Calculated properties

r2SCAN's bands fitted to HSE06's (with spin-orbit coupling) gives ZnSb2 in P2_1/c, monoclinic (temperature: 600, bands: hse06, doping: 19) an Eg used (HSE06+SOC, < 0 for band overlap) of 0.80 eV.

r2SCAN's bands fitted to HSE06's (with spin-orbit coupling) gives CoPTe in P2_13, cubic (temperature: 600, bands: hse06, doping: 21) an Eg used (HSE06+SOC, < 0 for band overlap) of 1.09 eV.

r2SCAN's bands fitted to HSE06's (with spin-orbit coupling) predicts that Li2BaSiTe4 in I-42m (temperature: 300, bands: hse06, doping: 19) has an Eg used (HSE06+SOC, < 0 for band overlap) of 1.34 eV.

r2SCAN's bands fitted to HSE06's (with spin-orbit coupling) predicts that chalcopyrite AgInS2 in I-42d, tetragonal (temperature: 600, bands: hse06, doping: 19) has an Eg used (HSE06+SOC, < 0 for band overlap) of 1.49 eV.